Calculated properties

Task: estimate the MACE-MPA-0+D3(BJ) (machine-learned potential) result for Ag2Ga2GeO6 in No. 12.
Answer: bulk modulus 111 GPa